HSE06 run on Cd6SeTe5 (P3m1), neutral Se-on-Te antisite (site 1 of 5), 36-atom cell finished: calculated maximum gap around the Fermi energy = 1.233 eV, calculated HOMO-LUMO energy gap ΔEHL = 1.233 eV
HSE06 run on Y3Sc5N8 (Pm), neutral Y-on-Sc antisite (site 3 of 5), 32-atom cell finished: calculated maximum gap around the Fermi energy = 0.893 eV, calculated HOMO-LUMO energy gap ΔEHL = 0.893 eV
HSE06 run on SrAgTeF (P4/nmm, tetragonal), P_Te center, 1 in 8 finished: calculated maximum gap around the Fermi energy = 1.796 eV, calculated HOMO-LUMO energy gap ΔEHL = 0.000 eV, highest spin moment of any atom = 0.305 Bohr magnetons
HSE06 run on MgMoN2 (P63/mmc) finished: calculated maximum gap around the Fermi energy = 1.217 eV, calculated HOMO-LUMO energy gap ΔEHL = 1.217 eV